Calculated properties

[r2SCAN+rVV10] ZrS2 [P6_3mc], substitutional Sb impurity at the Zr site, site fraction 1/8 (remark: doubtful: the moment doesn't fit the electron count, so bands are partly filled on this k-mesh): total spin magnetic moment of the cell = 0.556 Bohr magnetons, highest spin moment of any atom = 0.088 Bohr magnetons
[PET-OMat-S (machine-learned potential)] La3GeN [P4/mbm]: lowest q = 0 optical phonon frequency ν_opt (minus sign if imaginary) = 46.38 cm^-1
[r2SCAN] C49 ZrSi2, substitutional Fe impurity at the Si site (next to 2 Si and 6 Zr), site fraction 1/36: electronic density of states near the Fermi level (within about 0.4 eV) = 0.220 states/eV per atom, DOS spin polarization near EF = -1.48 %, total spin magnetic moment of the cell = 3.421 Bohr magnetons, highest spin moment of any atom = 2.873 Bohr magnetons
[r2SCAN] Zr2S3 [R-3], substitutional Sc impurity at the Zr site (site 2 of 3), site fraction 1/16: unit-cell parameter a = 6.288 Å, lattice parameter c = 18.53 Å, mean distance between the dopant and its 6 nearest neighbours = 2.583 Å, per-atom volume change ΔV/V0 = 0.232 %
[r2SCAN+D3(BJ)] In2TeSe [P63mc], sheet, 1 layer (remark: doubtful): electron affinity χ = 4.33 eV
[HSE06] CaNi2Pd2Ga6 [Amm2]: electronic density of states near the Fermi level (within about 0.4 eV) = 0.300 states/eV per atom, ΔE_mix vs. P-6m2 CaPd4Ga6 and P-6m2 CaNi4Ga6 = -6.031 meV/atom
[PBEsol] YZn2Ge2 [Cmcm], (001) slab, 7.9 Å thick: WF = 3.96 eV
[rVV10] ZrPt2Se5Te [Cm], sheet, 1 layer (remark: doubtful): IP = 5.29 eV